According to HISS, a +2 charged peroxide defect (self-trapped holes) in melt-quenched amorphous InGaZnO4 (270 K/ps) (mean over sites at the top of the valence band, Fermi level at the conduction band minimum, against the perfect film) (remark: a learned potential made the glass; not checked against measurements, and a related check on crystals missed) has a defect formation energy E^f[X^q] for q = +2 of 4.50 eV.

At the rev-vdW-DF2 level, SiI3 adsorbed on Si-terminated HfSi(210) (axes b < c < a) (remark: this method missed its lab check; an adsorbate has partly split; some starts fell apart, so it may be short-lived) shows a ΔE_form with HI, SiH4 and H2 gases as the energy reference of -4.71 eV.

According to r2SCAN+rVV10//rev-vdW-DF2, Ni(CH2CHCH) adsorbed on Ni/Si-terminated NiSi(111) (remark: the same calculation in rev-vdW-DF2 missed its lab check) has an energy of formation from Ni(s), CH4(g) and H2(g) of 1.87 eV.

At the r2SCAN+rVV10//rev-vdW-DF2 level, CH3NH on the Si-terminated (021) facet of TiSi2 in the C49 structure (axis convention a < c < b) (remark: the same calculation in rev-vdW-DF2 missed its lab check) shows a ΔE_form with CH4, NH3 and H2 gases as the energy reference of -0.48 eV.

At the r2SCAN+rVV10//rev-vdW-DF2 level, CCCHCHCHO adsorbed on the Cu(111) surface (remark: the same calculation in rev-vdW-DF2 missed its lab check) shows a ΔE_form with CH4, H2O and H2 gases as the energy reference of 8.57 eV.

According to RPBE//rev-vdW-DF2, SiCl adsorbed on Si-terminated ZrSi2(021) (axes c < a < b) (remark: the same calculation in rev-vdW-DF2 missed its lab check) has a ΔE_form with SiH4, HCl and H2 gases as the energy reference of -1.31 eV.

According to rev-vdW-DF2, CHCCCH2CHC adsorbed on the Ir(111) surface (remark: this method missed its lab check) has a formation energy ΔE_f with respect to gaseous CH4 and H2 of 5.64 eV.

At the RPBE//rev-vdW-DF2 level, CH3C on Ni-terminated δ-Ni2Si(100), indexed with b < a < c (remark: the same calculation in rev-vdW-DF2 missed its lab check) shows a formation energy ΔE_f with respect to gaseous CH4 and H2 of 2.81 eV.